According to GGA-PBEsol, InMgCa (P4/nmm) (at 4 GPa) has a softest optical mode frequency at q = 0 (negative if unstable) of 75.90 1/cm.
At the r²SCAN level, RbCs<sub>3</sub>S<sub>2</sub> (P-4m2) (at 1 GPa) shows a calculated E<sub>gap</sub> of 2.3 eV.